Computed values

amorphous LaAlO3, reaction Al-O + HCl → Al-Cl + H-O of one molecule with one Al-O bond, at one 1.74 Å bond picked for a low transition state and for a low product, with the attacked Al bonded to 4 O, and the leaving O to 2 Al and 1 La at angles of 121° and 143° to the bond, before the molecule comes / r2SCAN+rVV10 (remark: a learned potential made the glass) / Bader charge on the attacked Al atom 2.48 e / AIM charge on the departing oxygen atom -1.62 e
amorphous Al3O3N, reaction Al-O + NH3 → Al-NH2 + H-O of one molecule with one Al-O bond, at one 1.78 Å bond picked for a low transition state and for a low product, with the attacked Al bonded to 4 O and 1 N, and the leaving O to 3 Al at angles of 131° and 134° to the bond, with the molecule beside it, before it reacts / r2SCAN+rVV10 (remark: a learned potential made the glass; other bonds change too) / Bader charge on the attacked Al atom 2.48 e / AIM charge on the departing oxygen atom -1.65 e / Bader effective charge of the N atom originating from the molecule -1.50 e / Bader charge on the transferred H atom 0.50 e